| formula | space group | method | valence-band separation E_v1 − E_v2 [eV] |
|---|---|---|---|
| monoclinic K3 S3 Si1 | C2/m | r2SCAN+rVV10 | 0.24 |
| monoclinic zirconium tetrabromide | C2/c | r2SCAN+rVV10 | 0.04 |
| tetragonal Ba1 Br1 K1 Se1 | P4/mmm | r2SCAN+rVV10 | 0.00 |
| orthorhombic Nb1 O4 Tl3 | Imm2 | DFT (r2SCAN) | 0.92 |
| hexagonal Ag1 Be4 O7 Sb1 | P6_3mc | DFT (r2SCAN) | 0.00 |
| orthorhombic K2 O6 Si2 Zn1 | C222_1 | DFT (r2SCAN) | 0.00 |
| BiGa2SbO8 | Cmmm | DFT (r2SCAN) | 0.52 |
| hexagonal arsenic pentafluoride | P6_3/mmc | r2SCAN+rVV10 | 0.00 |